Calculated properties

dissociation of gaseous Ti(NH₂)₄ into Ti(NH₂)₃ and NH₂
functional: r2SCAN-D4//ωB97X-D3(BJ)
remark: not checked against measurements
bond dissociation energy at 0 K: 3.65 eV

formation of [As(C₂H₄NO₂)(OH)₂] and H₂O from [As(OH)₃] and C₂H₅NO₂ in aqueous solution, ligand, in any protonation state: glycinate
functional: ωB97M-V/SMD//B3LYP-D4 with 12 explicit outer waters plus a DLPNO-CCSD(T) correction found without them
remark: not checked against measurements, and ωB97M-V/SMD's mean absolute error on binding constants is 1.8 log units; a structure keeps a stray imaginary mode
log10 of the equilibrium constant at 25 °C: -5.4